monoclinic TaNb₇C₄ in Cm, intermediate pair configuration
functional: DFT (r2SCAN)
lattice constant a: 9.943 Å
lattice constant b: 6.183 Å
lattice constant c: 10.96 Å
shortest distance between the two Ta atoms: 4.435 Å

rock-salt ScSe in Fm-3m, Li substituting for Sc, 1 in 16
functional: DFT (PBEsol)
substitution energy: -0.17 eV